Crystal  Space group  Theory  Nearest neighbours (H–N) [Å]  Nearest neighbours (C–H) [Å]  Nearest neighbours (O–N) [Å]  Nearest neighbours (C–N) [Å]  Nearest neighbours (C–O) [Å]  Nearest neighbours (C–C) [Å]
C14H12N4O5  P-1  r2SCAN+rVV10  1.02  1.08  1.23  1.29  1.35  1.37